Compound	Space group	Method	Remark	Formation energy [eV atom⁻¹]
TaReSi4	C2/m	WC	doubtful: it includes the strain energy of another functional's geometry	-0.5
ScInGa2O6	R3	SevenNet-0 (machine-learned potential)	-	-2.2